DFT results

Compound; Space group; Method; Result
RhZr5Sb3; P6_3/mcm; r²SCAN; "nearest-neighbour bond length d(Zr–Rh) 2.70 Å; shortest Zr–Zr distance 2.92 Å; nearest-neighbour bond length d(Zr–Sb) 2.98 Å"
PtRhLa3; P2_1/m; r²SCAN; "nearest-neighbour bond length d(La–Rh) 2.71 Å; nearest-neighbour bond length d(La–Pt) 3.07 Å"